DFT results

formula  system  theory  remark  result
clean (110) facet of Mo  inhibitor layer of methanethiol (bound by MeSH → CH3S* + ½ H2), 1.54 nm² of surface per supercell  optB88-vdW//r²SCAN+rVV10  r2SCAN+rVV10 missed its lab check on layers' densities and losses; its electronic state is in doubt  saturation coverage (until sites run out or further molecules gain over 2.0 eV less than the first) 7.8 molecules per nm²
Gd-doped zinc-blende AlN (41.7% of cations replaced)  zero stress, one Al$_{28}$Gd$_{20}$N$_{48}$ special quasirandom structure (SQS)  PBEsol  not checked against measurements  lattice constant a 4.738 Å
surface reaction SiF$_{2}$I* → SiFI* + F* on the Si-terminated PtSi(011) surface (axes b < a < c)  -  harmonic transition-state theory on RPBE//rev-vdW-DF2  -  log10 of the forward rate constant in s⁻¹ (200 °C) 4.2; log10 of the forward rate constant in s⁻¹ (300 °C) 5.6; log10 of the forward rate constant in s⁻¹ (400 °C) 6.7; log10 of the backward rate constant in s⁻¹ (300 °C, per site at unit coverages) 4.9
coincidence interface of Ir(111) with Si-terminated 3C-SiC(111)  4:3 surface unit cells, twist angle 30°, in-plane strain in SiC of 1.9% and 1.9%  RPBE  the same calculation in r2SCAN missed its lab check; an idealized interface  work of adhesion 3.81 J/m²